At the LDA level, a sheet of GeBi$_2$STe$_3$ (uniaxial ΔL/L$_0$ = +1.5% along the in-plane direction orthogonal to a shortest lattice vector) (remark: doubtful: the gap is so narrow that the bands may be inverted) shows an effective mass of electrons of 0.09 m_0. According to SCAN, rhombohedral perovskite AlLaO$_3$ has an effective mass of electrons of 0.77 m_0. As measured, unstrained SiC (phase not stated) has an electron mass of 0.6 m_e (mean value). At the GFN1-xTB (tight binding) level, 14H-carborundum (+1% (10$\bar{1}$0) biaxial strain) shows an effective mass of electrons of 0.63 m_0. At the PBE level, Ruddlesden-Popper Sr2ZrO4 in I4/mmm (+0.8% biaxial strain in the (001) plane) (remark: doubtful) shows an effective mass of electrons of 0.55 m_0. According to BLYP, ScInO3 in R32 has an effective mass of electrons of 0.37 m_0. According to PBEsol, rhombohedral GaAl$_3$P$_2$As$_2$ in R3m, no. 160 has an effective mass of electrons of 0.33 m_0. According to rev-vdW-DF2, monoclinic bismuth manganese sulfide BiMnS$_3$ in C2/m, no. 12 (+1.5% (010) biaxial strain) has an effective mass of electrons of 0.59 m_0. At the PBEsol+U level, orthorhombic magnesium mercury zinc telluride MgHgZnTe$_3$ in Imm2, no. 44 (+2% strain along the [010] axis, no transverse cell relaxation) shows an effective mass of electrons of 0.07 m_0. At the PBE level, tetragonal lutetium orthotantalate in I$\bar{4}$m2, no. 119 (remark: doubtful) shows an effective mass of electrons of 0.49 m_0. According to r²SCAN, Ge3SiO8 in P2 (+1% biaxial strain in the (001) plane) has an effective mass of electrons of 0.28 m_0. According to PBE, orthorhombic magnesium zinc oxide MgZnO$_2$ in Pmmn, no. 59 (+1.2% [001] uniaxial strain) has an effective mass of electrons of 0.25 m_0. At the rev-vdW-DF2 level, rhombohedral zirconium nitride iodide in R$\bar{3}$m, no. 166 (-1% (0001) biaxial strain) shows an effective mass of electrons of 0.87 m_0. According to r²SCAN, trigonal lead zinc telluride PbZnTe$_2$ in P3m1, no. 156 has an effective mass of electrons of 0.72 m_0. At the LDA level, cubic caesium lead bromide in Pm$\bar{3}$m, no. 221 (+3% strain along the [110] axis, no transverse cell relaxation) (remark: doubtful: the result may have an error that comes from the set-up or the analysis) shows an effective mass of electrons of 0.21 m_0. At the PBEsol level, monoclinic gallium yttrium nitride GaY$_3$N$_4$ in Pm, no. 6 shows an effective mass of electrons of 0.34 m_0. According to PBEsol, O3-NaRhO$_2$ (+1.5% (0001) biaxial strain) has an effective mass of electrons of 0.89 m_0. At the PBEsol level, a sheet of indium(II) selenide (+1.5% equibiaxial in-plane strain) shows an effective mass of electrons of 0.17 m_0. At the PBEsol level, orthorhombic HfSnSi$_2$O$_8$ in Pmmm, no. 47 shows an effective mass of electrons of 0.34 m_0. According to PBE+U, tetragonal strontium zirconium titanium oxide Sr$_2$ZrTiO$_6$ in P4/mbm, no. 127 has an effective mass of electrons of 0.74 m_0. At the PBEsol level, monoclinic hafnium zirconium titanium oxide HfZrTi$_2$O$_8$ in Cm, no. 8 (+1.12% shear deformation between [010] and [100]) (remark: doubtful) shows an effective mass of electrons of 2.26 m_0. At the PBEsol level, cubic KLaSnTiO$_6$ in F$\bar{4}$3m, no. 216 shows an effective mass of electrons of 2.84 m_0. At the PBEsol level, InAlN2 in P3m1 (-3% uniaxial strain along [0001]) shows an effective mass of electrons of 0.15 m_0. At the PBE+D3(BJ) level, monoclinic lithium bismuth chloride LiBiCl$_4$ in C2/m, no. 12 shows an effective mass of electrons of 0.78 m_0. According to r²SCAN, tetragonal yttrium scandium indium nitride Y$_2$ScInN$_4$ in I$\bar{4}$m2, no. 119 has an effective mass of electrons of 0.35 m_0.